Calculated properties

[AM05] Ni4AgCuIn2 (Pm): density of states within about 0.4 eV of the Fermi energy = 0.615 states/eV per atom